Relaxed structures from a DFT study of NH2NH adsorbed on Ru(0001) precovered with 1.9 (MeCp) per nm²

They can include metastable forms and reference structures, such as a clean host or a free molecule. Learned potentials proposed many of the starting structures, and made any amorphous part.

A slab (C18H24N2Ru100), relaxed in rev-vdW-DF2 with the first 50 atoms held:
144
Lattice="13.5531 0 0 -6.7765 11.7373 0 0 0 22.5" pbc="T T F"
Ru 0 1.565 6
Ru 2.711 1.565 6
Ru 5.421 1.565 6
Ru 8.132 1.565 6
Ru 10.842 1.565 6
Ru -1.355 3.912 6
Ru 1.355 3.912 6
Ru 4.066 3.912 6
Ru 6.777 3.912 6
Ru 9.487 3.912 6
Ru -2.711 6.26 6
Ru 0 6.26 6
Ru 2.711 6.26 6
Ru 5.421 6.26 6
Ru 8.132 6.26 6
Ru -4.066 8.607 6
Ru -1.355 8.607 6
Ru 1.355 8.607 6
Ru 4.066 8.607 6
Ru 6.776 8.607 6
Ru -5.421 10.955 6
Ru -2.711 10.955 6
Ru 0 10.955 6
Ru 2.711 10.955 6
Ru 5.421 10.955 6
Ru 1.355 0.782 8.138
Ru 4.066 0.782 8.138
Ru 6.777 0.782 8.138
Ru 9.487 0.782 8.138
Ru 12.198 0.782 8.138
Ru 0 3.13 8.138
Ru 2.711 3.13 8.138
Ru 5.421 3.13 8.138
Ru 8.132 3.13 8.138
Ru 10.843 3.13 8.138
Ru -1.355 5.477 8.138
Ru 1.355 5.477 8.138
Ru 4.066 5.477 8.138
Ru 6.777 5.477 8.138
Ru 9.487 5.477 8.138
Ru -2.711 7.825 8.138
Ru 0 7.825 8.138
Ru 2.711 7.825 8.138
Ru 5.421 7.825 8.138
Ru 8.132 7.825 8.138
Ru -4.066 10.172 8.138
Ru -1.355 10.172 8.138
Ru 1.355 10.172 8.138
Ru 4.066 10.172 8.138
Ru 6.777 10.172 8.138
Ru -0.01 1.563 10.285
Ru 2.706 1.557 10.28
Ru 5.422 1.56 10.265
Ru 8.135 1.56 10.276
Ru 10.843 1.567 10.266
Ru -1.354 3.913 10.258
Ru 1.354 3.913 10.278
Ru 4.061 3.918 10.275
Ru 6.778 3.919 10.28
Ru 9.491 3.912 10.276
Ru -2.708 6.256 10.257
Ru -0.002 6.257 10.258
Ru 2.706 6.261 10.264
Ru 5.426 6.269 10.253
Ru 8.138 6.27 10.283
Ru -4.064 8.602 10.262
Ru -1.356 8.599 10.274
Ru 1.361 8.599 10.282
Ru 4.069 8.605 10.284
Ru 6.777 8.609 10.285
Ru 2.714 10.947 10.255
Ru -5.431 10.956 10.255
Ru -2.718 10.954 10.274
Ru 0.011 10.953 10.28
Ru 5.419 10.954 10.286
Ru 1.382 0.801 12.33
Ru 0.007 3.143 12.318
Ru 2.673 3.099 12.316
Ru 8.128 3.181 12.317
Ru -1.355 5.473 12.315
Ru 4.077 5.472 12.346
Ru 6.797 5.463 12.324
Ru 9.5 5.458 12.317
Ru -0.014 7.816 12.315
Ru 5.428 7.851 12.335
Ru -1.311 10.133 12.304
Ru 1.337 10.168 12.329
Ru 4.085 10.156 12.335
Ru 6.756 10.166 12.334
Ru 4.097 0.78 12.378
Ru 6.746 0.769 12.379
Ru 9.46 0.779 12.357
Ru 12.218 0.778 12.4
Ru 10.852 3.137 12.444
Ru 5.425 3.153 12.352
Ru 1.347 5.472 12.441
Ru -2.701 7.809 12.441
Ru 2.702 7.844 12.408
Ru 8.125 7.808 12.399
Ru -4.06 10.184 12.354
N 5.428 1.002 14.027
C 10.993 0.354 14.447
N 5.414 2.404 14.409
C -5.171 9.097 14.445
C 9.747 1.115 14.465
C 12.134 1.244 14.542
C 10.14 2.538 14.524
C 11.574 2.618 14.543
C 2.251 5.162 14.515
C 3.668 5.578 14.452
C 1.427 6.338 14.548
C 3.656 7.042 14.452
C -3.513 7.449 14.539
C 8.571 7.661 14.538
C -2.856 8.727 14.52
C -3.885 9.786 14.463
C 2.3 7.538 14.552
H 4.513 7.638 14.783
H 7.45 9.573 14.768
H 4.275 11.046 14.769
H 5.436 0.389 14.853
H 4.564 2.632 14.943
H 6.258 2.655 14.943
H 9.486 3.312 14.93
H 1.937 4.195 14.914
H -1.859 8.899 14.93
H 8.864 0.741 14.99
H -1.428 3.455 14.978
H 4.448 5.039 15.001
H 0.427 6.362 14.985
H -3.07 6.551 14.976
H -3.761 10.741 14.98
H 0.669 1.508 15.074
H 7.755 5.73 15.09
H 0.965 9.164 15.079
H 6.62 7.085 15.271
H 2.69 9.542 15.268
H 6.838 11.589 15.28
C -0.209 0.912 15.378
C 7.674 6.791 15.382
C 1.94 8.745 15.38
H -0.413 1.117 16.447
H 7.946 6.879 16.452
H 1.885 8.473 16.452

A slab (C18H24N2Ru100), relaxed in rev-vdW-DF2 with the first 50 atoms held:
144
Lattice="13.5531 0 0 -6.7765 11.7373 0 0 0 22.5" pbc="T T F"
Ru 0 1.565 6
Ru 2.711 1.565 6
Ru 5.421 1.565 6
Ru 8.132 1.565 6
Ru 10.842 1.565 6
Ru -1.355 3.912 6
Ru 1.355 3.912 6
Ru 4.066 3.912 6
Ru 6.777 3.912 6
Ru 9.487 3.912 6
Ru -2.711 6.26 6
Ru 0 6.26 6
Ru 2.711 6.26 6
Ru 5.421 6.26 6
Ru 8.132 6.26 6
Ru -4.066 8.607 6
Ru -1.355 8.607 6
Ru 1.355 8.607 6
Ru 4.066 8.607 6
Ru 6.776 8.607 6
Ru -5.421 10.955 6
Ru -2.711 10.955 6
Ru 0 10.955 6
Ru 2.711 10.955 6
Ru 5.421 10.955 6
Ru 1.355 0.782 8.138
Ru 4.066 0.782 8.138
Ru 6.777 0.782 8.138
Ru 9.487 0.782 8.138
Ru 12.198 0.782 8.138
Ru 0 3.13 8.138
Ru 2.711 3.13 8.138
Ru 5.421 3.13 8.138
Ru 8.132 3.13 8.138
Ru 10.843 3.13 8.138
Ru -1.355 5.477 8.138
Ru 1.355 5.477 8.138
Ru 4.066 5.477 8.138
Ru 6.777 5.477 8.138
Ru 9.487 5.477 8.138
Ru -2.711 7.825 8.138
Ru 0 7.825 8.138
Ru 2.711 7.825 8.138
Ru 5.421 7.825 8.138
Ru 8.132 7.825 8.138
Ru -4.066 10.172 8.138
Ru -1.355 10.172 8.138
Ru 1.355 10.172 8.138
Ru 4.066 10.172 8.138
Ru 6.777 10.172 8.138
Ru -1.355 8.614 10.241
Ru 0.006 1.57 10.282
Ru 2.709 1.569 10.271
Ru 5.42 1.575 10.279
Ru 8.123 1.571 10.253
Ru 10.836 1.555 10.278
Ru -1.357 3.916 10.292
Ru 1.346 3.912 10.266
Ru 4.068 3.911 10.267
Ru 6.777 3.914 10.265
Ru 9.489 3.909 10.269
Ru -2.708 6.254 10.257
Ru -0.012 6.258 10.287
Ru 2.713 6.256 10.286
Ru 5.421 6.26 10.275
Ru 8.138 6.251 10.281
Ru -4.065 8.613 10.264
Ru 1.354 8.616 10.286
Ru 4.069 8.603 10.268
Ru 6.77 8.61 10.253
Ru -5.425 10.962 10.278
Ru -2.71 10.959 10.283
Ru -0.005 10.963 10.271
Ru 2.71 10.963 10.254
Ru 5.431 10.955 10.264
Ru 4.067 0.745 12.32
Ru 1.34 0.763 12.342
Ru 6.751 0.792 12.329
Ru 12.247 0.798 12.325
Ru -0.015 3.092 12.332
Ru 8.153 3.149 12.321
Ru 10.844 3.121 12.322
Ru 6.818 5.449 12.322
Ru 9.466 5.44 12.326
Ru 1.34 5.466 12.315
Ru -2.706 7.832 12.337
Ru 2.735 7.808 12.312
Ru 8.155 7.814 12.33
Ru -4.046 10.204 12.318
Ru -1.38 10.195 12.329
Ru 9.483 0.818 12.372
Ru 2.697 3.124 12.423
Ru 5.435 3.122 12.414
Ru 4.071 5.492 12.369
Ru 0.02 7.821 12.381
Ru 5.454 7.864 12.374
Ru 6.775 10.149 12.375
Ru 1.364 10.171 12.361
Ru 4.039 10.192 12.401
Ru -1.359 5.452 12.465
N 6.337 8.883 14.025
C -2.337 7.604 14.444
C -1.015 8.239 14.404
N 7.564 8.204 14.391
C 1.631 11.587 14.414
C 9.692 0.536 14.494
C 3.364 2.773 14.53
C 4.841 2.828 14.525
C 2.878 4.126 14.483
C 5.221 4.216 14.47
C 4.019 5.073 14.488
C 0.007 7.218 14.486
C 3.286 9.923 14.502
C 1.826 10.148 14.47
C 3.938 11.205 14.481
C -0.692 5.914 14.561
C -2.108 6.154 14.574
H 7.478 0.33 14.743
H -0.876 9.275 14.73
H 6.187 4.583 14.831
H 1.905 4.418 14.884
H 9.45 5.311 14.852
H 7.376 7.356 14.945
H 8.199 8.839 14.896
H 3.717 9.023 14.941
H 5.834 9.21 14.862
H 4.946 11.39 14.864
H 2.809 1.942 14.964
H 5.455 2.051 14.985
H -0.254 5.035 15.039
H 0.978 7.375 14.956
H -3.144 8.076 15.015
H 1.143 9.506 15.025
H 10.856 2.211 15.168
H 9.096 2.495 15.19
C 10.458 5.3 15.314
H 3.077 6.856 15.279
H 4.852 6.898 15.299
C 9.879 1.742 15.372
H 10.785 4.257 15.36
C 3.978 6.244 15.442
H -3.201 5.684 16.348
H 9.851 1.455 16.441
H 3.967 5.894 16.493

A slab (C18H24N2Ru100), relaxed in rev-vdW-DF2 with the first 50 atoms held:
144
Lattice="13.5531 0 0 -6.7765 11.7373 0 0 0 22.5" pbc="T T F"
Ru 0 1.565 6
Ru 2.711 1.565 6
Ru 5.421 1.565 6
Ru 8.132 1.565 6
Ru 10.842 1.565 6
Ru -1.355 3.912 6
Ru 1.355 3.912 6
Ru 4.066 3.912 6
Ru 6.777 3.912 6
Ru 9.487 3.912 6
Ru -2.711 6.26 6
Ru 0 6.26 6
Ru 2.711 6.26 6
Ru 5.421 6.26 6
Ru 8.132 6.26 6
Ru -4.066 8.607 6
Ru -1.355 8.607 6
Ru 1.355 8.607 6
Ru 4.066 8.607 6
Ru 6.776 8.607 6
Ru -5.421 10.955 6
Ru -2.711 10.955 6
Ru 0 10.955 6
Ru 2.711 10.955 6
Ru 5.421 10.955 6
Ru 1.355 0.782 8.138
Ru 4.066 0.782 8.138
Ru 6.777 0.782 8.138
Ru 9.487 0.782 8.138
Ru 12.198 0.782 8.138
Ru 0 3.13 8.138
Ru 2.711 3.13 8.138
Ru 5.421 3.13 8.138
Ru 8.132 3.13 8.138
Ru 10.843 3.13 8.138
Ru -1.355 5.477 8.138
Ru 1.355 5.477 8.138
Ru 4.066 5.477 8.138
Ru 6.777 5.477 8.138
Ru 9.487 5.477 8.138
Ru -2.711 7.825 8.138
Ru 0 7.825 8.138
Ru 2.711 7.825 8.138
Ru 5.421 7.825 8.138
Ru 8.132 7.825 8.138
Ru -4.066 10.172 8.138
Ru -1.355 10.172 8.138
Ru 1.355 10.172 8.138
Ru 4.066 10.172 8.138
Ru 6.777 10.172 8.138
Ru -0.011 1.564 10.287
Ru 2.707 1.559 10.28
Ru 5.422 1.56 10.265
Ru 8.137 1.558 10.278
Ru 10.839 1.566 10.264
Ru -1.352 3.915 10.259
Ru 1.354 3.917 10.28
Ru 4.06 3.917 10.274
Ru 6.779 3.918 10.279
Ru 9.494 3.911 10.277
Ru -2.707 6.259 10.261
Ru 0.001 6.254 10.261
Ru 2.705 6.26 10.264
Ru 5.427 6.269 10.254
Ru 8.138 6.269 10.281
Ru -4.064 8.6 10.263
Ru -1.356 8.6 10.273
Ru 1.359 8.601 10.283
Ru 4.072 8.607 10.281
Ru 6.777 8.608 10.284
Ru 2.712 10.944 10.252
Ru -5.429 10.955 10.256
Ru -2.717 10.956 10.272
Ru 0.013 10.954 10.28
Ru 5.416 10.953 10.287
Ru 1.382 0.8 12.33
Ru 0.008 3.147 12.323
Ru 2.67 3.098 12.319
Ru 8.127 3.177 12.316
Ru -1.357 5.474 12.316
Ru 4.08 5.471 12.341
Ru 6.8 5.463 12.323
Ru 9.498 5.456 12.316
Ru -0.01 7.824 12.313
Ru 5.43 7.851 12.334
Ru -1.31 10.133 12.306
Ru -4.067 10.185 12.343
Ru 1.334 10.168 12.332
Ru 4.073 10.153 12.339
Ru 6.753 10.16 12.331
Ru 4.097 0.781 12.379
Ru 6.747 0.766 12.378
Ru 9.459 0.778 12.373
Ru 12.219 0.778 12.374
Ru 10.851 3.137 12.445
Ru 5.425 3.151 12.351
Ru -2.704 7.811 12.438
Ru 2.694 7.84 12.387
Ru 8.124 7.809 12.418
Ru 1.351 5.473 12.464
N 5.428 1.001 14.027
C 10.859 0.332 14.43
N 5.416 2.403 14.409
C 3.705 7.011 14.438
C 12.084 1.12 14.51
C 9.694 1.198 14.482
C 11.642 2.534 14.522
C 10.206 2.584 14.536
C 2.31 5.127 14.534
C 3.723 5.55 14.453
C -3.442 7.488 14.548
C 2.342 7.477 14.521
C -2.883 8.812 14.504
C 8.334 9.011 14.466
C -3.982 9.794 14.453
C 1.462 6.285 14.601
C 8.63 7.599 14.562
H 4.564 7.621 14.739
H 4.053 11.018 14.744
H 7.378 9.421 14.803
H 5.435 0.388 14.853
H 4.566 2.631 14.944
H 6.26 2.654 14.943
H -1.279 3.317 14.946
H 2.011 4.154 14.934
H -1.892 9.065 14.887
H 8.776 0.895 14.99
H 9.635 3.405 14.974
H 4.518 5.014 14.979
H -2.934 6.634 15
H 2.065 8.421 14.996
H -3.917 10.753 14.976
H 0.625 1.203 15.073
H 7.97 5.604 15.099
H -0.443 7.201 15.072
H -0.425 5.432 15.241
H 6.723 6.859 15.269
H 6.647 11.342 15.268
C -0.306 0.685 15.365
C 0.176 6.343 15.381
C 7.797 6.654 15.391
H -0.505 0.906 16.432
H 0.395 6.455 16.461
H 8.05 6.763 16.464

A slab (C18H24N2Ru100), relaxed in rev-vdW-DF2 with the first 50 atoms held:
144
Lattice="13.5531 0 0 -6.7765 11.7373 0 0 0 22.5" pbc="T T F"
Ru 0 1.565 6
Ru 2.711 1.565 6
Ru 5.421 1.565 6
Ru 8.132 1.565 6
Ru 10.842 1.565 6
Ru -1.355 3.912 6
Ru 1.355 3.912 6
Ru 4.066 3.912 6
Ru 6.777 3.912 6
Ru 9.487 3.912 6
Ru -2.711 6.26 6
Ru 0 6.26 6
Ru 2.711 6.26 6
Ru 5.421 6.26 6
Ru 8.132 6.26 6
Ru -4.066 8.607 6
Ru -1.355 8.607 6
Ru 1.355 8.607 6
Ru 4.066 8.607 6
Ru 6.776 8.607 6
Ru -5.421 10.955 6
Ru -2.711 10.955 6
Ru 0 10.955 6
Ru 2.711 10.955 6
Ru 5.421 10.955 6
Ru 1.355 0.782 8.138
Ru 4.066 0.782 8.138
Ru 6.777 0.782 8.138
Ru 9.487 0.782 8.138
Ru 12.198 0.782 8.138
Ru 0 3.13 8.138
Ru 2.711 3.13 8.138
Ru 5.421 3.13 8.138
Ru 8.132 3.13 8.138
Ru 10.843 3.13 8.138
Ru -1.355 5.477 8.138
Ru 1.355 5.477 8.138
Ru 4.066 5.477 8.138
Ru 6.777 5.477 8.138
Ru 9.487 5.477 8.138
Ru -2.711 7.825 8.138
Ru 0 7.825 8.138
Ru 2.711 7.825 8.138
Ru 5.421 7.825 8.138
Ru 8.132 7.825 8.138
Ru -4.066 10.172 8.138
Ru -1.355 10.172 8.138
Ru 1.355 10.172 8.138
Ru 4.066 10.172 8.138
Ru 6.777 10.172 8.138
Ru -0.001 1.56 10.261
Ru 2.72 1.569 10.254
Ru 5.42 1.568 10.271
Ru 8.128 1.569 10.265
Ru 10.84 1.563 10.265
Ru -1.355 3.908 10.28
Ru 1.359 3.907 10.285
Ru 4.072 3.91 10.284
Ru 6.774 3.905 10.266
Ru 9.482 3.914 10.28
Ru -2.709 6.262 10.274
Ru 0.002 6.263 10.267
Ru 2.714 6.266 10.282
Ru 5.415 6.261 10.267
Ru 8.137 6.253 10.272
Ru -4.055 8.609 10.277
Ru -1.357 8.609 10.267
Ru 1.358 8.603 10.262
Ru 4.066 8.6 10.277
Ru 6.776 8.607 10.254
Ru -0.008 10.949 10.271
Ru -5.427 10.961 10.272
Ru -2.715 10.959 10.278
Ru 2.706 10.953 10.272
Ru 5.425 10.972 10.288
Ru 4.072 0.752 12.321
Ru 6.768 0.769 12.311
Ru 9.492 0.774 12.315
Ru -0.006 3.147 12.342
Ru 2.737 3.133 12.331
Ru 10.819 3.137 12.326
Ru -1.378 5.492 12.324
Ru 1.372 5.461 12.315
Ru 4.046 5.484 12.314
Ru 9.54 5.5 12.328
Ru -2.718 7.81 12.336
Ru 8.177 7.818 12.345
Ru 6.761 10.113 12.347
Ru -4.019 10.177 12.318
Ru -1.409 10.193 12.337
Ru 4.047 10.204 12.307
Ru 1.367 0.762 12.397
Ru 12.197 0.781 12.449
Ru 8.13 3.102 12.364
Ru 6.768 5.459 12.388
Ru -0.002 7.796 12.37
Ru 5.453 7.848 12.368
Ru 1.36 10.188 12.352
Ru 5.412 3.113 12.454
Ru 2.702 7.826 12.46
N 6.325 8.877 14.032
C 1.232 2.024 14.444
N 7.567 8.217 14.397
C 0.271 9.24 14.425
C 0.848 0.635 14.519
C 0.029 2.858 14.477
C 7.689 3.268 14.474
C 7.632 4.734 14.455
C 6.252 5.154 14.507
C 0.439 7.799 14.495
C 2.569 8.796 14.544
C 1.573 9.881 14.476
C 12.921 0.6 14.579
C -1.115 1.948 14.585
C 6.295 2.788 14.576
C 5.426 3.928 14.565
C 1.894 7.529 14.595
H 10.7 3.268 14.678
H -0.659 9.743 14.715
H 6.559 0.645 14.848
H 2.215 2.395 14.755
H 8.48 5.349 14.772
H 8.214 8.866 14.865
H 5.825 9.209 14.87
H 8.471 2.755 15.04
H 0.017 3.83 14.978
H 4.427 3.919 15.003
H 1.971 5.393 14.994
H 5.896 6.086 14.951
H -0.29 7.161 15.001
H 7.405 7.393 14.992
H 3.566 8.945 14.967
H 1.733 10.844 14.967
H 5.59 11.523 15.049
H -5.302 11.611 14.984
H 4.921 1.23 15.21
H 10.401 1.58 15.203
C 11.145 2.39 15.201
C 5.987 1.493 15.275
H 3.497 6.255 15.291
C 2.402 6.341 15.365
H 11.327 2.721 16.242
H 6.274 1.573 16.343
H 2.128 6.441 16.433
